DFT results

1. bare AlN(10-10), band of the C-H stretch of CH3 bonded to N (the 4th highest in wavenumber of 6 such; 2 modes per cell) at the reacting site after the step Hf(NMe2)4 → Hf(NMe2)3* + NMe2*, 0.9 nm² cell: PBEsol (remark: the product may have lower forms) mean bond distance of the stretching bonds 1.109 angstrom
2. m-hafnium dioxide, substitutional Sr on the Hf site paired with a Cu interstitial (Sr(Hf)–Cu(i)), charge 0, spin 1/2, about C1 symmetry, nucleus: Cu with 4 O at 1.90 to 1.93 Å and 2 Hf at 2.55 Å, part of the defect and with the most spin: HSE06 atomic spin population (Voronoi partitioning) 0.633 electrons, N_s↑ − N_s↓ in the atom's PAW sphere -0.001 electrons, p contribution to the site's PAW-sphere spin magnetisation -0.006 electrons, d-orbital spin population in the atom's PAW sphere 0.655 electrons
3. amorphous indium gallium zinc oxide with an atomic ratio of In:Ga:Zn = 2:3:1, O atom (bonded to 1 In, 1 Ga and 2 Zn; 2.99 Å from the defect) at an O vacancy with one H 3.0 Å away (charge -1; as H on metal; the missing O was bonded to 2 Ga and 1 Zn; the metals nearest to the vacant site are Zn at 1.8 Å, In at 2.0 Å, In at 2.5 Å, Ga at 3.3 Å and Ga at 3.5 Å): r2SCAN (remark: not checked against measurements; a learned potential made the glass; metals trap two of the electrons, and in HSE06 such forms are almost never as stable as charge +1; includes a lasting rearrangement of the glass; without the cell's charged background, about 0.2 eV higher per unit of positive charge; with the core hole its sign may differ) initial-state contribution to the O 1s binding energy shift from the average over O atoms in the defect-free film 0.17 eV, O 1s BE shift (initial state only, same atom, defective minus pristine) 0.18 eV
4. interstitially incorporated H in amorphous In–Ga–Sn–Zn–O (atomic ratio In:Ga:Sn:Zn = 2:1:1:2), S4 (145-atom structural model): DD-PBE0 + transition-state theory with r²SCAN prefactors (remark: a learned potential made the glass; the activation energy is too high, to judge by measurements on In-Ga-Zn oxides) activation energy for defect diffusion (charge +1, 100–400 °C) 1.26 eV, Arrhenius pre-exponential of the diffusivity as log10(D_0 in cm²/s), q = +1, T = 100–400 °C -1.5
5. InGaZnO4 quenched into the amorphous state at 3 K ps⁻¹, O atom (neighbours In at 2.03 Å (which has 5 O), In at 2.13 Å (5 O), In at 2.20 Å (6 O); 2.76 Å from the defect) at an O vacancy (charge +2; the missing O was bonded to 1 In and 1 Ga; nearest metals In at 2.3 Å, Zn at 2.9 Å, Ga at 3.1 Å, In at 3.2 Å and In at 3.3 Å): r²SCAN with a full core hole (remark: such values missed their lab check; a learned potential made the glass; includes a lasting rearrangement of the glass) O K-edge XAS onset shift vs. the same atom in the defect-free structure -1.34 eV, O K-edge XANES centroid shift (same atom, with defect minus without) -0.13 eV
6. α-cristobalite SiO2(101) with 4.9 ≡Si–OH per nm² and 0.6 added HF per nm², recoil ejection of F from the surface, F recoil perpendicular to and away from the surface, site 1.62 Å below the outermost atom, 1 F–Si surface bond, cell area 1.63 nm², 0 K: r2SCAN (remark: not checked against measurements) energy cost of removing a neutral fluorine atom with all atomic positions fixed 7.15 eV
7. amorphous indium gallium zinc oxide with an atomic ratio of In:Ga:Zn = 3:1:1, O atom (of a hydroxyl; neighbours Zn at 1.96 Å (which has 4 O), Zn at 2.06 Å (4 O), In at 2.22 Å (6 O); H at 0.984 Å; 0.98 Å from the defect) at interstitial H (charge +1; as a hydroxyl; nearest metals Zn at 2.4 Å, Zn at 2.4 Å, In at 2.7 Å, In at 2.9 Å and Ga at 3.0 Å): LAK ΔSCF on r²SCAN geometries (remark: a learned potential made the glass; without the cell's charged background, about 0.2 eV higher per unit of positive charge) O 1s core-level binding energy shift relative to the O average in the defect-free film 1.64 eV
8. rutile titania (No. 136), substitutional Ru on the Ti site (Ru(Ti)), total magnetic moment 1 μB for q = -1 and 0 μB for q = -2: HISS (remark: depends on the cell's size; such values missed their lab check) relaxation energy in charge state -1, from the equilibrium geometry of charge state -2 0.67 eV, Huang–Rhys factor for lattice relaxation after the charge-state change -2 → -1, evaluated in charge state -1 10, effective vibrational energy ħΩ of the charge -1 state along the -1/-2 configuration coordinate 57 meV, relaxation energy in charge state -2, from the equilibrium geometry of charge state -1 0.63 eV, Huang–Rhys factor for lattice relaxation after the charge-state change -1 → -2, evaluated in charge state -2 9.5, effective vibrational energy ħΩ of the charge -2 state along the -1/-2 configuration coordinate 55 meV